First-principles data

monoclinic SnRh2Te in P2_1/c / r²SCAN / elastic constant (C44): 77.6 GPa / elastic constant (C55): 77.2 GPa / elastic constant (C66): 55.0 GPa / elastic constant (C15): 1.1 GPa / elastic constant (C25): -1.7 GPa / elastic constant (C35): 1.4 GPa